Simulation summary

r2SCAN meta-GGA predicts that an O vacancy with added 2 H near the interface of GeO2 on Ge(001) (0.4 Å into the amorphous GeO2 from interface 1) (remark: one site in one model; this method missed its lab check) has a length of the Ge-H bond, charge 0 of 1.532 Å, a harmonic-approximation Ge-H stretch wavenumber ν̃ at q = 0 of 2070 1/cm, an anharmonic ν̃(Ge–H) stretch, charge state 0 of 1986 1/cm, a harmonic Ge-D bond-stretching wavenumber, charge state q = 0 of 1474 1/cm and an anharmonic Ge-deuterium stretching vibrational frequency in the 0 charge state of 1432 1/cm.